{"formula": "CaIrZn2", "sg": "Cmcm", "xc": "HSE06", "D(E) averaged from about 0.4 eV below to about 0.4 eV above EF [states/eV per atom]": 0.365, "largest normal-mode wavenumber at the simulation cell's Brillouin-zone center [cm^-1]": 207.5}
{"formula": "VNi2Zn", "sg": "P4/mmm, #123", "case": "Cd(Zn) defect, 1 in 8", "xc": "r2SCAN+SOC", "D(E) averaged from about 0.4 eV below to about 0.4 eV above EF [states/eV per atom]": 0.694}
{"formula": "Hf3Pd4Ge2Si2", "sg": "C2/m, #12", "case": "Zr(Hf) defect (13-fold site), 1 in 9", "xc": "r2SCAN+SOC", "D(E) averaged from about 0.4 eV below to about 0.4 eV above EF [states/eV per atom]": 0.302}
{"formula": "ScPd6Sb", "sg": "P4/mmm", "case": "As substituting for Sb, 1 in 4", "xc": "PBEsol", "D(E) averaged from about 0.4 eV below to about 0.4 eV above EF [states/eV per atom]": 0.458}
{"formula": "L12 TiPt3", "sg": "Pm-3m, #221", "case": "Zr(Pt) defect, 16.7% Zr", "xc": "optB88-vdW", "D(E) averaged from about 0.4 eV below to about 0.4 eV above EF [states/eV per atom]": 0.788}
{"formula": "Ta2AgF12", "sg": "P-1, #2", "xc": "r2SCAN+SOC", "D(E) averaged from about 0.4 eV below to about 0.4 eV above EF [states/eV per atom]": 0.197}
{"formula": "PdAu14In", "sg": "Amm2", "case": "neutral Pd-on-Au antisite (site 3 of 7), 32-atom cell", "xc": "optPBE-vdW", "D(E) averaged from about 0.4 eV below to about 0.4 eV above EF [states/eV per atom]": 0.295}
{"formula": "B1 cadmium selenide", "case": "Te(Cd) defect, 1 in 16", "xc": "r2SCAN", "D(E) averaged from about 0.4 eV below to about 0.4 eV above EF [states/eV per atom]": 0.152}